formula	case	functional	remark	ΔEB(O 1s, initial state) with respect to the pristine-film O average [eV]	O 1s BE shift (initial state only, same atom, defective minus pristine) [eV]
amorphous In-Ga-Zn oxide (In:Ga:Zn = 3:1:1)	O atom (bonded to 3 In and 1 Ga; 3.02 Å from the defect) at an O vacancy holding one H (charge +1; as H on metal; the missing O was bonded to 3 In and 1 Zn; nearest metals In at 2.1 Å, In at 2.2 Å, Zn at 2.6 Å, In at 2.7 Å and Zn at 2.9 Å)	r2SCAN meta-GGA	not checked against measurements; a learned potential made the glass; without the cell's charged background, about 0.2 eV higher per unit of positive charge; with the core hole its sign may differ	0.39	0.07
amorphous In-Ga-Zn-O (In:Ga:Zn = 10:1:1)	O atom (bonded to 2 In and 1 Ga; 2.75 Å from the defect) at interstitial H (charge -1; as H on metal; nearest metals In at 1.7 Å, Zn at 2.2 Å, Ga at 3.0 Å, In at 3.1 Å and In at 3.5 Å)	r2SCAN meta-GGA	not checked against measurements; a learned potential made the glass; usually not the lowest form at this charge; includes a lasting rearrangement of the glass; without the cell's charged background, about 0.2 eV higher per unit of positive charge; with the core hole its sign may differ	0.09	0.21
amorphous In-Ga-Zn-O (In:Ga:Zn = 2:1:2)	O atom (bonded to 1 In and 3 Zn; 3.07 Å from the defect) at an O vacancy with one H 3.2 Å away (charge -1; as H on metal; the missing O was bonded to 1 In, 1 Ga and 2 Zn; the metals nearest to the vacant site are Ga at 1.5 Å, In at 1.9 Å, Zn at 2.2 Å, In at 3.0 Å and In at 3.6 Å)	r2SCAN meta-GGA	not checked against measurements; a learned potential made the glass; metals trap two of the electrons, and in HSE06 such forms are almost never as stable as charge +1; without the cell's charged background, about 0.2 eV higher per unit of positive charge; with the core hole its sign may differ	0.09	-0.08
amorphous In-Ga-Zn-O (In:Ga:Zn = 1:1:4)	O atom (bonded to 1 Ga and 3 Zn; 3.00 Å from the defect) at an O vacancy holding one H (charge -1; as H on metal; the missing O was bonded to 2 Ga and 2 Zn; nearest metals Zn at 1.3 Å, Ga at 1.9 Å, Ga at 2.4 Å, Zn at 2.5 Å and Zn at 2.9 Å)	r2SCAN meta-GGA	not checked against measurements; a learned potential made the glass; metals trap two of the electrons, and in HSE06 such forms are almost never as stable as charge +1; without the cell's charged background, about 0.2 eV higher per unit of positive charge; with the core hole its sign may differ	0.33	-0.15
amorphous In-Zn-O with In:Zn = 1:5	O atom (bonded to 1 In and 3 Zn; 3.69 Å from the defect) at two interstitial H from a split H2 (charge 0; as one H on metal and a hydroxyl; the metals nearest to either H are Zn at 1.6 Å, Zn at 2.4 Å, Zn at 2.5 Å, In at 2.6 Å and In at 2.7 Å)	r2SCAN meta-GGA	not checked against measurements; a learned potential made the glass; includes a lasting rearrangement of the glass; with the core hole its sign may differ	-0.11	0.15
amorphous Ga-Zn-O with Ga:Zn = 1:1	O atom (bonded to 1 Ga and 2 Zn; 2.35 Å from the defect) at an O vacancy holding one H (charge -1; as H on metal; the missing O was bonded to 2 Ga and 2 Zn; nearest metals Ga at 1.7 Å, Zn at 2.1 Å, Ga at 2.3 Å, Zn at 2.4 Å and Zn at 2.8 Å)	r2SCAN meta-GGA	not checked against measurements; a learned potential made the glass; it may ionize in a larger cell; metals trap two of the electrons; without the cell's charged background, about 0.2 eV higher per unit of positive charge; with the core hole its sign may differ	-0.50	-0.08
amorphous In-Ga-O with In:Ga = 2:1	O atom (bonded to 4 In; 2.86 Å from the defect) at interstitial H (charge -1; as a hydroxyl; nearest metals In at 2.6 Å, In at 2.6 Å, Ga at 2.8 Å, Ga at 2.9 Å and In at 2.9 Å)	r2SCAN meta-GGA	not checked against measurements; a learned potential made the glass; it may ionize in a larger cell; metals trap two of the electrons, and in HSE06 such forms are almost never as stable as charge +1; includes a lasting rearrangement of the glass; without the cell's charged background, about 0.2 eV higher per unit of positive charge; with the core hole its sign may differ	-0.43	0.02
amorphous Ga-Zn-O with Ga:Zn = 1:5	O atom (bonded to 1 Ga and 2 Zn; 3.64 Å from the defect) at interstitial H (charge -1; as H on metal; nearest metals Zn at 1.7 Å, Zn at 1.7 Å, Ga at 2.9 Å, Zn at 3.2 Å and Zn at 3.2 Å)	r2SCAN meta-GGA	not checked against measurements; a learned potential made the glass; usually not the lowest form at this charge; without the cell's charged background, about 0.2 eV higher per unit of positive charge; with the core hole its sign may differ	-0.66	0.00
amorphous In-Ga-O with In:Ga = 1:5	O atom (bonded to 3 Ga; 3.26 Å from the defect) at an O vacancy with two H 4.2 and 7.2 Å away (charge +2; as one H on metal and a hydroxyl; the missing O was bonded to 3 Ga; the metals nearest to the vacant site are Ga at 1.9 Å, Ga at 2.2 Å, Ga at 2.3 Å, Ga at 3.0 Å and Ga at 3.0 Å)	r2SCAN meta-GGA	not checked against measurements; a learned potential made the glass; without the cell's charged background, about 0.2 eV higher per unit of positive charge; with the core hole its sign may differ	-0.24	-0.22
amorphous In-Zn-O with In:Zn = 2:1	O atom (bonded to 2 In and 1 Zn; 2.27 Å from the defect) at interstitial H (charge +1; as a hydroxyl; nearest metals In at 2.6 Å, In at 2.6 Å, In at 2.6 Å, In at 2.7 Å and Zn at 2.8 Å)	r2SCAN meta-GGA	not checked against measurements; a learned potential made the glass; includes a lasting rearrangement of the glass; without the cell's charged background, about 0.2 eV higher per unit of positive charge; with the core hole its sign may differ	0.23	0.11
amorphous In-Ga-Zn oxide (In:Ga:Zn = 4:1:1)	O atom (bonded to 4 In; 3.65 Å from the defect) at interstitial H (charge -1; as a hydroxyl; nearest metals Zn at 2.5 Å, In at 2.5 Å, In at 2.7 Å, In at 2.8 Å and In at 3.0 Å)	r2SCAN meta-GGA	not checked against measurements; a learned potential made the glass; metals trap two of the electrons, and in HSE06 such forms are almost never as stable as charge +1; includes a lasting rearrangement of the glass; without the cell's charged background, about 0.2 eV higher per unit of positive charge; with the core hole its sign may differ	0.43	0.35
amorphous In-Ga-Zn-O (In:Ga:Zn = 2:3:1)	O atom (bonded to 1 In and 2 Ga; 3.97 Å from the defect) at an O vacancy holding one H (charge +1; as H on metal; the missing O was bonded to 1 In, 1 Ga and 2 Zn; nearest metals Zn at 1.9 Å, Zn at 2.0 Å, Ga at 2.1 Å, In at 2.4 Å and In at 3.3 Å)	r2SCAN meta-GGA	not checked against measurements; a learned potential made the glass; without the cell's charged background, about 0.2 eV higher per unit of positive charge; with the core hole its sign may differ	0.02	-0.03
amorphous In-Ga-Zn-O (In:Ga:Zn = 1:4:1)	O atom (of a hydroxyl; neighbours In at 2.11 Å (which has 5 O), In at 2.17 Å (5 O); H at 0.974 Å; 0.97 Å from the defect) at interstitial H (charge -1; as a hydroxyl; nearest metals Ga at 2.5 Å, In at 2.7 Å, In at 2.8 Å, In at 3.2 Å and Ga at 3.2 Å)	r2SCAN meta-GGA	not checked against measurements; a learned potential made the glass; metals trap two of the electrons, and in HSE06 such forms are almost never as stable as charge +1; without the cell's charged background, about 0.2 eV higher per unit of positive charge; with the core hole its sign may differ	0.21	0.01
amorphous In-Ga oxide (In:Ga = 1:2)	O atom (bonded to 1 In and 2 Ga; 3.16 Å from the defect) at interstitial H (charge +1; as a hydroxyl; nearest metals Ga at 2.4 Å, In at 2.6 Å, In at 2.7 Å, In at 2.9 Å and Ga at 3.1 Å)	r2SCAN meta-GGA	not checked against measurements; a learned potential made the glass; without the cell's charged background, about 0.2 eV higher per unit of positive charge; with the core hole its sign may differ	-0.34	0.04
amorphous Ga-Zn-O with Ga:Zn = 5:1	O atom (bonded to 2 Ga and 1 Zn; 2.98 Å from the defect) at interstitial H (charge -1; as a hydroxyl; nearest metals Ga at 2.4 Å, Ga at 2.5 Å, Ga at 2.6 Å, Ga at 3.1 Å and Ga at 3.2 Å)	r2SCAN meta-GGA	not checked against measurements; a learned potential made the glass; metals trap two of the electrons; includes a lasting rearrangement of the glass; without the cell's charged background, about 0.2 eV higher per unit of positive charge; with the core hole its sign may differ	-0.20	-0.09
amorphous In-Ga-Zn-O (In:Ga:Zn = 5:1:6)	O atom (bonded to 3 In and 1 Zn; 3.57 Å from the defect) at an O vacancy holding one H (charge +1; as H on metal; the missing O was bonded to 3 In and 1 Ga; nearest metals Ga at 1.7 Å, In at 2.4 Å, In at 2.4 Å, In at 2.8 Å and Zn at 3.5 Å)	r2SCAN meta-GGA	not checked against measurements; a learned potential made the glass; without the cell's charged background, about 0.2 eV higher per unit of positive charge; with the core hole its sign may differ	0.33	0.03
amorphous In-Zn-O with In:Zn = 5:1	O atom (bonded to 4 In; 2.91 Å from the defect) at an O vacancy (charge 0; the missing O was bonded to 3 In; nearest metals In at 1.7 Å, In at 1.8 Å, In at 2.1 Å, In at 3.5 Å and In at 3.8 Å)	r2SCAN meta-GGA	not checked against measurements; a learned potential made the glass; it may ionize in a larger cell; with the core hole its sign may differ	0.20	0.06
a-In2O3	O atom (bonded to 4 In; 1.75 Å from the defect) at interstitial H (charge -1; as a hydroxyl; nearest metals In at 2.3 Å, In at 2.6 Å, In at 2.7 Å, In at 2.9 Å and In at 3.0 Å)	r2SCAN meta-GGA	not checked against measurements; a learned potential made the glass; metals trap two of the electrons, and in HSE06 such forms are almost never as stable as charge +1; includes a lasting rearrangement of the glass; without the cell's charged background, about 0.2 eV higher per unit of positive charge; with the core hole its sign may differ	-0.02	-0.25
amorphous In-Zn-O with In:Zn = 1:2	O atom (bonded to 2 In and 2 Zn; 3.68 Å from the defect) at interstitial H (charge +1; as a hydroxyl; nearest metals Zn at 2.5 Å, Zn at 2.5 Å, Zn at 2.7 Å, Zn at 2.7 Å and In at 2.8 Å)	r2SCAN meta-GGA	not checked against measurements; a learned potential made the glass; without the cell's charged background, about 0.2 eV higher per unit of positive charge; with the core hole its sign may differ	-0.11	-0.26
amorphous Ga-Zn-O with Ga:Zn = 2:1	O atom (bonded to 1 Ga and 2 Zn; 2.41 Å from the defect) at an O vacancy (charge 0; the missing O was bonded to 2 Ga and 2 Zn; nearest metals Ga at 1.6 Å, Ga at 1.8 Å, Zn at 2.5 Å, Zn at 2.6 Å and Zn at 2.8 Å)	r2SCAN meta-GGA	not checked against measurements; a learned potential made the glass; with the core hole its sign may differ	0.02	0.46
a-InGaZnO4 obtained at a quenching rate of 3 K ps⁻¹	O atom (bonded to 2 In and 2 Ga; 3.26 Å from the defect) at interstitial H (charge +1; as a hydroxyl; nearest metals Ga at 2.4 Å, Zn at 2.5 Å, In at 2.9 Å, Zn at 3.0 Å and Ga at 3.3 Å)	r2SCAN meta-GGA	not checked against measurements; a learned potential made the glass; without the cell's charged background, about 0.2 eV higher per unit of positive charge; with the core hole its sign may differ	0.84	0.12
amorphous In-Zn-O with In:Zn = 1:3	O atom (bonded to 2 In and 2 Zn; 3.00 Å from the defect) at an O vacancy holding one H (charge +1; as H on metal; the missing O was bonded to 1 In and 3 Zn; nearest metals Zn at 2.0 Å, Zn at 2.1 Å, In at 2.4 Å, Zn at 2.8 Å and Zn at 3.4 Å)	r2SCAN meta-GGA	not checked against measurements; a learned potential made the glass; without the cell's charged background, about 0.2 eV higher per unit of positive charge; with the core hole its sign may differ	0.74	0.21
amorphous In-Ga-Zn-O (In:Ga:Zn = 1:3:6)	O atom (bonded to 1 In, 1 Ga and 1 Zn; 3.75 Å from the defect) at interstitial H (charge -1; as a hydroxyl; nearest metals Zn at 2.5 Å, Zn at 2.6 Å, In at 2.7 Å, In at 2.8 Å and In at 3.1 Å)	r2SCAN meta-GGA	not checked against measurements; a learned potential made the glass; metals trap two of the electrons, and in HSE06 such forms are almost never as stable as charge +1; without the cell's charged background, about 0.2 eV higher per unit of positive charge; with the core hole its sign may differ	0.07	0.45
amorphous In-Ga-O with In:Ga = 1:1	O atom (bonded to 1 In and 2 Ga; 3.98 Å from the defect) at interstitial H (charge +1; as a hydroxyl; nearest metals Ga at 2.5 Å, In at 2.6 Å, In at 2.9 Å, Ga at 3.1 Å and Ga at 3.2 Å)	r2SCAN meta-GGA	not checked against measurements; a learned potential made the glass; without the cell's charged background, about 0.2 eV higher per unit of positive charge; with the core hole its sign may differ	0.16	0.04